First-principles data

formula	symmetry	method	bulk modulus [GPa]
ScFeC2	P63/mmc, hexagonal	DFT-PBEsol	198
PbBiOF3	P4/nmm, tetragonal	DFT-r2SCAN	95
Li5AsO	P21/m, monoclinic	r2SCAN+rVV10	45
Cs3FeI3Br2F	Pc, monoclinic	r2SCAN+U	11
phenakite-type Li2BeF4	-	r2SCAN+rVV10	56
Cs8AuIn8Ga3	R-3c	r2SCAN+rVV10	14
Mn5Fe2S8	I4/mmm, tetragonal	DFT-r2SCAN	74
K3NaCd2Bi2O	Immm, orthorhombic	DFT-r2SCAN	24
RbIn3Al4Se8	P1	r2SCAN+rVV10	23
KHgAs	P63/mmc	r2SCAN+rVV10	32
YGePo	P-3m1	DFT-r2SCAN	26
Mn2HSBr	I4mm, tetragonal	r2SCAN+rVV10	29
NiAl3O6	P1, triclinic	r2SCAN+U	240
Cu3Re2O10	P-1, triclinic	r2SCAN+U+rVV10	29
AlSbF8	C2/c, monoclinic	DFT-r2SCAN	32
CsYSn4S10	P-1	r2SCAN+rVV10	31